Calculated properties

We ran DFT-r2SCAN on the (100) surface of Ag₂BaSiSe₂Te₂ (C2, no. 5) (d_slab = 7.3 Å) and found that its calculated lowest direct bandgap is 1.840 eV.

When CrTa₈ (I4/mmm, no. 139) is calculated with DFT-HSE06, the calculated E_g is 0.0 eV.

When neutral Va_Ti in InNbTi₂ (P4/mmm, no. 123) (calculated in a cell of 32 atoms) is calculated with r²SCAN+D3(BJ)-ATM+SOC, the density of states within about 0.4 eV of the Fermi energy is 1.026 states/eV per atom.

We ran PET-MAD-S 1.6 (machine-learned potential) on Hf_Nb in ZnMoNb₂ (P4/mmm, no. 123) (1 of 16 replaced) and found that its substitution energy is -0.3 eV.

When the (100) surface of ordered Mg₀.₂Hg₀.₈S₀.₂Te₀.₈ (I4̄m2, no. 119) (d_slab = 6.8 Å) is calculated with N12-SX, the calculated E_g is 1.3 eV.

We ran DFT-PBEsol on the (010) surface of Ga₂SSe₂ (Cm, no. 8) (d_slab = 7.5 Å) and found that its VBM depth below vacuum is 6.0 eV.

When a neutral In vacancy (site 1 of 2) in Cu2In2SiS6 (Cc) (44-atom cell) is calculated with DD-r²SCANH, the calculated electronic gap between occupied and empty levels is 0.000 eV, the net spin magnetic moment per cell is 1 Bohr magnetons and the largest atomic spin magnetic moment is 0.264 Bohr magnetons.

We ran DFT (LDA) on As_S (site 2 of 2) in ordered Cd₀.₅Zn₀.₅S₀.₇₅Se₀.₂₅ (Fmm2, no. 42) (1 of 12 replaced) (remark: doubtful: the moment doesn't fit the electron count, so bands are partly filled on this k-mesh) and found that its net spin magnetic moment per cell is 0.896 Bohr magnetons and its largest atomic spin magnetic moment is 0.466 Bohr magnetons.

We ran GAM on the (010) surface of RbLiCd3O4 (Cm) (7.3 Å film) (remark: doubtful: it includes the strain energy of another functional's geometry) and found that its surface formation energy is 0.7 J/m2.

When In3Se (C2/m) is calculated with DFT-PBEsol, the density of states within about 0.4 eV of the Fermi energy is 0.380 states/eV per atom.

When the (100) surface of ZnHg₂STe₂ (I4̄m2, no. 119) (d_slab = 8.7 Å) is calculated with HSEsol, the VBM depth below vacuum is 5.5 eV.

When neutral Va_P (site 4 of 5) in Al₂Ga₅P₅As₂ (Cm, no. 8) (calculated in a cell of 28 atoms) is calculated with LAK, the calculated maximum bandgap in the neighbourhood of the Fermi energy is 0.801 eV and the calculated electronic gap between occupied and empty levels is 0.000 eV.